[time-dependent r²SCAN] orthorhombic Al₃MoB₈ [Fmmm]: main peak of electron energy loss by TDDFT = 23.1 eV
[time-dependent LDA] monoclinic LiS₄Cl [C2]: main peak of electron energy loss by TDDFT = 18.7 eV
[time-dependent LDA] tetragonal V₄TaC₅ [I4/m]: main peak of electron energy loss by TDDFT = 26.0 eV
[time-dependent r²SCAN] orthorhombic V₃B₃C [Cmcm]: main peak of electron energy loss by TDDFT = 25.4 eV
[time-dependent LDA] Li2HCl [R-3m]: main peak of electron energy loss by TDDFT = 17.0 eV
[time-dependent r²SCAN] rhombohedral perovskite AlBiO₃: main peak of electron energy loss by TDDFT = 22.1 eV
[time-dependent r²SCAN] cubic perovskite CsMgCl3 [Pm-3m]: main peak of electron energy loss by TDDFT = 22.5 eV
[time-dependent LDA] monoclinic MgH₃SCl₃ [Pm]: main peak of electron energy loss by TDDFT = 20.6 eV
[time-dependent LDA] monoclinic K₃RbS₆ [Cm]: main peak of electron energy loss by TDDFT = 20.7 eV
[time-dependent LDA] orthorhombic PtIrB [Fddd]: main peak of electron energy loss by TDDFT = 30.2 eV
[time-dependent LDA] hexagonal PtReB [P6̄m2]: main peak of electron energy loss by TDDFT = 29.8 eV
[time-dependent LDA] B2 BeCo: main peak of electron energy loss by TDDFT = 25.1 eV
[time-dependent r²SCAN] trigonal W₂B₇ [P3̄m1]: main peak of electron energy loss by TDDFT = 26.3 eV
[time-dependent r²SCAN] trigonal Co₈S₉Cl₆₀ [P3]: main peak of electron energy loss by TDDFT = 22.2 eV
[time-dependent r²SCAN] tetragonal BeIrOsRu [P4mm]: main peak of electron energy loss by TDDFT = 30.2 eV
[time-dependent r²SCAN] AlPO4 [Cmcm]: main peak of electron energy loss by TDDFT = 26.6 eV
[time-dependent LDA] monoclinic IrMnS₄ [P2₁/c]: main peak of electron energy loss by TDDFT = 25.3 eV
[time-dependent LDA] RhIrBeB2 [P4/nmm]: main peak of electron energy loss by TDDFT = 27.3 eV
[time-dependent r²SCAN] cubic Ir₃MgB [Pm3̄m]: main peak of electron energy loss by TDDFT = 26.0 eV
[time-dependent LDA] tetragonal GdCsS₄ [P4/nbm]: main peak of electron energy loss by TDDFT = 20.6 eV
[time-dependent r²SCAN] TiH3 [Fm-3m]: main peak of electron energy loss by TDDFT = 22.2 eV
[time-dependent LDA] cubic CrLiCs₂Cl₆ [Fm3̄m]: main peak of electron energy loss by TDDFT = 22.8 eV
[time-dependent LDA] cubic InLiCs₂Cl₆ [Fm3̄m]: main peak of electron energy loss by TDDFT = 21.4 eV
[time-dependent LDA] tetragonal BeRu₃ [P4/nmm]: main peak of electron energy loss by TDDFT = 29.3 eV
[time-dependent LDA] monoclinic ULi₂S₃ [C2/m]: main peak of electron energy loss by TDDFT = 17.7 eV
[time-dependent LDA] orthorhombic LiSi₂P₃ [Imm2]: main peak of electron energy loss by TDDFT = 17.6 eV
[time-dependent LDA] Rb2Se2S [Cmc21]: main peak of electron energy loss by TDDFT = 21.2 eV
[time-dependent LDA] trigonal Tc₂H [P3̄1m]: main peak of electron energy loss by TDDFT = 28.3 eV
[time-dependent LDA] cubic AlCs₃Cl₆ [Fm3̄m]: main peak of electron energy loss by TDDFT = 21.8 eV
[time-dependent LDA] cubic europium(II) chloride: main peak of electron energy loss by TDDFT = 27.4 eV
[time-dependent LDA] BaHfN2 [P4/nmm]: main peak of electron energy loss by TDDFT = 25.5 eV
[time-dependent LDA] trigonal ThLi₂Cl₆ [P3̄1m]: main peak of electron energy loss by TDDFT = 22.8 eV